Computed values

- orthorhombic HfNbSn [No. 64]: DFT (r2SCAN) net magnetization 0.0 μB per atom
- tetragonal N₁₁Si₆Y₃ [No. 100], Na interstitial defect: a hydrogen-like model (on r2SCAN's band mass) (remark: a hydrogen-like estimate) EC − ED 0.15 eV, energy separation between the deepest defect level and the nearest band edge 0.15 eV
- cubic C₃NTa₄(100) [No. 221]: DFT (r2SCAN) r2SCAN molecular adsorption energy of H₂O -0.76 eV
- orthorhombic BBeW₂ [No. 38]: DFT (r2SCAN) (remark: −0.92 eV on another face) ΔE_ads(H₂O) at the r²SCAN level -0.67 eV
- orthorhombic IrO₄Ta [No. 65], neutral O vacancy defect: DFT (r2SCAN) net moment change per monovacancy (ΔM_vac) 0.00 μB
- orthorhombic barium bromide iodide(011) [No. 62]: r2SCAN+rVV10 valence band maximum below the vacuum level 6.6 eV
- tetragonal CuIn₃Sb₂Te₂ [No. 115]: DFT (r2SCAN) (remark: no self-trapped carrier was found) energy gain on self-trapping of an excess electron 0.00 eV, electron self-trapping energy at a metal or metalloid site 0.00 eV
- tetragonal Al₂GeN₄Zn [No. 121]: DFT (r2SCAN) formation energy from the elements -1.0 eV/atom
- rhombohedral LaGaO3 [R-3c]: r2SCAN+rVV10 volumetric mass density 7.29 g/cm³, E_compound − E_competing phases -44 meV/atom, E_coh 6.21 eV/atom; vs expt.: LaGaO3 (perovskite, Pnma): density = 7.208 g/cm³ (from unit-cell volume)
- triclinic Al₂Ca₃F₂O₁₃Si₃Ti [No. 2]: DFT (r2SCAN) bulk modulus 139 GPa
- rhombohedral CdInSbTe [No. 160]: an optimally tuned hybrid (PBE-based, with a spin-orbit correction) computed difference between the minimum direct gap and the fundamental gap with the optimally tuned hybrid functional 0.00 eV
- eta-Fe₅Si₃(0001): DFT (r2SCAN) r2SCAN molecular adsorption energy of N₂ -0.84 eV
- rhombohedral Ba₄IrO₆(11-20) [No. 167]: the study of adsorption in HSE06 (starting from r2SCAN's structures) adsorption energy E_ads of H at the HSE06 level -1.10 eV
- ZrTi2N4 [Cmcm], (130) surface: DFT (r2SCAN) surface energy 1.6 J/m2
- monoclinic BiGa₇Nb₈O₃₂ [No. 8]: DFT (r2SCAN) r2SCAN electronic dielectric constant 4.38
- Y4PtTe [P21/m]: DFT (r2SCAN) volume 28 Å^3/atom
- cubic cadmium polonide [No. 216]: hybrid DFT (HSE06) computed lowest direct bandgap 0.14 eV, computed band gap including spin-orbit coupling 0.00 eV, volumetric mass density 6.92 g/cm³, E_compound − E_competing phases -224 meV/atom; vs expt.: density = 7.2 g/cm³ (sphalerite)
- tetragonal Bi₂ClLuO₄ [No. 123]: r2SCAN+D4 net magnetization 0.0 μB per atom
- monoclinic C₂NbTa₂ [No. 15]: DFT (r2SCAN) net magnetization 0.0 μB per atom
- PuGa4 [Imma]: DFT (r2SCAN) net magnetization 0.0 μB per atom
- tetragonal AgPd₃S₄(100) [No. 84]: DFT (r2SCAN) WF 5.2 eV
- orthorhombic BRuTa(311) [No. 51]: the study of adsorption in BEEF-vdW (on RPBE's structures) standard deviation σ_BEEF of the binding energy of adsorbed CO 0.21 eV
- triclinic KO₂Sn [No. 2]: r2SCAN+rVV10 shear modulus of elasticity 23 GPa, Young's modulus E 58 GPa
- orthorhombic B₂Ir₂Pr [No. 70]: DFT (r2SCAN) formation energy from the elements -0.8 eV/atom